First-principles data

Task: estimate the DFT-PBEsol result for ordered Mg0.5Zn0.5SiO3 (R3).
Answer: hole mass (harmonic mean over directions) 2.194 m_e, shear modulus (Hill average) 101.0 GPa, Young's modulus (Hill average) 259.2 GPa, elastic constant C11 431.9 GPa and elastic constant C12 152.6 GPa

Q: What does DFT (r2SCAN) give for ordered Mg0.5Zn0.5Sc2O4 (F-43m) (+2.4% uniaxial deformation along [001], cell otherwise fixed)?
A: The hole mass (harmonic mean over directions) is 1.227 m_e, the energy relative to the unstrained cell is 4.750 meV/atom and the uniaxial stress, positive in tension is 5.653 GPa.

Q: What does DFT-PBE give for HgMnAl4Se8 (mercury manganese aluminum selenide) (F-43m) (remark: not the ground state)?
A: The hole mass (harmonic mean over directions) is 0.486 m_e and the largest spin moment on one atom is 4.737 μB.

Q: What does PBE+D3(BJ) give for Hf3SnS8 (hafnium tin sulfide) (P-3m1)?
A: The hole mass (harmonic mean over directions) is 0.731 m_e.

Task: estimate the vdW-DF result for AgTaO3 (R-3c) (remark: doubtful).
Answer: hole mass (harmonic mean over directions) 2.503 m_e

Task: estimate the rev-vdW-DF2 result for Ba2BiTaO6 (barium bismuth tantalum oxide) (Pmm2) (remark: doubtful).
Answer: hole mass (harmonic mean over directions) 1.130 m_e

Task: estimate the mBJ result for ordered In0.4Ga0.2Al0.4P (Cm).
Answer: hole mass (harmonic mean over directions) 0.349 m_e

Q: What does DFT-PBEsol give for La4Y2O9 (R3) (-0.5% biaxial strain in the (0001) plane)?
A: The hole mass (harmonic mean over directions) is 2.288 m_e, the energy relative to the unstrained cell is 0.611 meV/atom and the mean in-plane stress, positive in tension is -1.286 GPa.

Q: What does DFT (r2SCAN) give for ordered Hf0.25Zr0.75O2 (P-4m2) (+2.4% [110] uniaxial strain) (remark: doubtful)?
A: The hole mass (harmonic mean over directions) is 1.434 m_e.

Q: What does mBJ give for ordered MgSn0.5Ge0.5O3 (R3)?
A: The hole mass (harmonic mean over directions) is 2.286 m_e.

Task: estimate the DFT-PBEsol result for TiO2-II (Pbcn).
Answer: hole mass (harmonic mean over directions) 1.463 m_e
Measurements on TiO2 (anatase, I41/amd) find a hole mass of 0.8 m_e.

Q: What does DFT-PBEsol give for InGa3Al2N6 (R3) (-1.5% biaxial strain in the (0001) plane)?
A: The hole mass (harmonic mean over directions) is 0.519 m_e, the energy relative to the unstrained cell is 6.928 meV/atom and the mean in-plane stress, positive in tension is -6.337 GPa.

Q: What does rev-vdW-DF2 give for BaPbF4 (barium lead fluoride) (P4/nmm)?
A: The hole mass (harmonic mean over directions) is 4.965 m_e.

Q: What does PBE+D3(BJ) give for HfSn3S8 (hafnium tin sulfide) (C2/m) (+0.5% (100) biaxial strain)?
A: The hole mass (harmonic mean over directions) is 0.528 m_e, the energy relative to the unstrained cell is 0.470 meV/atom and the mean in-plane stress, positive in tension is 0.721 GPa.

Q: What does MS2 give for Ga2AlBN4 (Pm) (remark: doubtful)?
A: The hole mass (harmonic mean over directions) is 0.842 m_e.

Task: estimate the SCAN result for SrAl2TiO6 (strontium aluminum titanium oxide) (P4/mmm).
Answer: hole mass (harmonic mean over directions) 0.655 m_e

Task: estimate the DFT-PBEsol result for KLaZr2O6 (potassium lanthanum zirconium oxide) (I-42m) ((100) plane strained biaxially by +4.5%, remaining dimensions unchanged).
Answer: hole mass (harmonic mean over directions) 1.450 m_e, energy relative to the unstrained cell 60.55 meV/atom and mean in-plane stress, positive in tension 14.46 GPa

Task: estimate the WC result for sulvanite-type Cu3TaS4 (P-43m).
Answer: hole mass (harmonic mean over directions) 0.765 m_e

Task: estimate the SCAN result for Sr3ZrSn2O9 (strontium zirconium tin oxide) (Cmmm) (+1% (010) biaxial strain) (remark: doubtful).
Answer: hole mass (harmonic mean over directions) 1.166 m_e

Task: estimate the DFT-PBE result for Ag6SiMoO8 (R3) (remark: doubtful).
Answer: hole mass (harmonic mean over directions) 3.836 m_e

Task: estimate the vdW-DF-cx result for YSc6InN8 (yttrium scandium indium nitride) (Cmmm) (+1.5% (001) biaxial strain).
Answer: hole mass (harmonic mean over directions) 0.376 m_e, energy relative to the unstrained cell 7.203 meV/atom and mean in-plane stress, positive in tension 6.292 GPa

Task: estimate the r2SCAN+rVV10 result for SiGe (Cm) (+3% biaxial strain in the (001) plane, other dimensions held).
Answer: hole mass (harmonic mean over directions) 0.138 m_e, energy relative to the unstrained cell 24.71 meV/atom and mean in-plane stress, positive in tension 5.805 GPa

Q: What does DFT-PBEsol give for YNbO4 (yttrium niobium oxide) (P2_1/c) (-1% (100) biaxial strain)?
A: The hole mass (harmonic mean over directions) is 3.590 m_e, the energy relative to the unstrained cell is 2.754 meV/atom and the mean in-plane stress, positive in tension is -3.138 GPa.

Q: What does DFT-PBE give for geikielite (MgTiO3) (R-3) (+2% biaxial strain in the (0001) plane) (remark: doubtful)?
A: The hole mass (harmonic mean over directions) is 2.101 m_e.

Task: estimate the PW91 result for CdSn3O4 (cadmium tin oxide) (Cm).
Answer: hole mass (harmonic mean over directions) 0.676 m_e

Task: estimate the rev-vdW-DF2 result for W3MoTe8 (P-6m2) (+2.4% uniaxial strain along [11-20]).
Answer: hole mass (harmonic mean over directions) 1.306 m_e, energy relative to the unstrained cell 5.153 meV/atom and uniaxial stress, positive in tension 2.665 GPa

Task: estimate the DFT-PBE result for InGaZnO4 (indium gallium zinc oxide) (R3m) (+2% (0001) biaxial strain) (remark: doubtful).
Answer: hole mass (harmonic mean over directions) 0.966 m_e

Q: What does DFT-PBE give for PbGeSSe (Pmn2_1) (applied [001]–[100] shear of +4.5%)?
A: The hole mass (harmonic mean over directions) is 0.493 m_e.

Task: estimate the r2SCAN+D3(BJ) result for cubic K2SiF6 (-1.6% [001] uniaxial strain) (remark: doubtful).
Answer: hole mass (harmonic mean over directions) 6.256 m_e

Task: estimate the DFT (r2SCAN) result for cubic PbZrO3 (Pm-3m) (remark: doubtful).
Answer: hole mass (harmonic mean over directions) 1.579 m_e

Q: What does DFT-PBE give for ordered Hf0.75Ti0.25S2 (P-4m2)?
A: The hole mass (harmonic mean over directions) is 0.301 m_e.

Q: What does DFT (LDA) give for ordered W0.25Mo0.75Te2 (Pmm2)?
A: The hole mass (harmonic mean over directions) is 1.336 m_e.